First-principles data

| Compound | System | Method | Remark | Zinc-67 quadrupolar coupling C_Q [MHz] | Electric field gradient asymmetry parameter |
|---|---|---|---|---|---|
| InGaZnO4 (amorphous, low density, 4.75 g/cm³) | Zn atom (bonded to 4 O; 3.80 Å from the defect) at interstitial H (charge -1; as H on metal; nearest metals In at 1.7 Å, Zn at 3.2 Å, Ga at 3.4 Å, Ga at 3.7 Å and Zn at 3.8 Å) | DFT-r2SCAN | such values missed their lab check; a learned potential made the glass; usually not the lowest form at this charge; the sign means little, as η is near 1 | -17.8 | 0.95 |